We ran optB88-vdW//rev-vdW-DF2 on bond scission in Ta(CH3OH)(CH3O)3(NH2)* to give Ta(CH3O)3(NH2)* and CH3OH* on the N-terminated ε-TaN(10-11) slab (remark: the same calculation in rev-vdW-DF2 missed its lab check) and found that its forward barrier Ea,fwd, referenced to the adsorbed reactant is 0.42 eV.

When the reaction C2H5* + O* → C2H4* + OH* on Ir(100) is calculated with r2SCAN+rVV10//rev-vdW-DF2 (remark: not checked against measurements), the reaction energy relative to isolated adsorbed species, without coadsorbate interactions is -0.71 eV.